Fe2Ni8Ge in C2/m, monoclinic, (31-1) facet; r2SCAN meta-GGA; surface energy 2.23 J/m²
CrNiRh2 in P4/mmm, tetragonal, (100) facet; r2SCAN meta-GGA; surface energy 2.43 J/m²
ordered Mg2.5Zn0.5N2 in Pmmn, orthorhombic, (021) facet; r2SCAN meta-GGA; surface energy 0.95 J/m²
GaSn2Sb in I-42d, tetragonal, (112) facet; r2SCAN+rVV10; surface energy 0.63 J/m²
Sc6TeSe5 in C2/m, (10-1) surface; r2SCAN meta-GGA; surface energy 0.50 J/m²
AgMgGaSe3 in Cm, monoclinic, (112) facet; r2SCAN+rVV10; surface energy 0.51 J/m²
ordered In0.25Al0.75Sb in P-43m, cubic, (210) facet; r2SCAN+rVV10; surface energy 0.83 J/m²
O3-NaRhO2 in R-3m, (10-14) surface; r2SCAN meta-GGA; surface energy 1.20 J/m²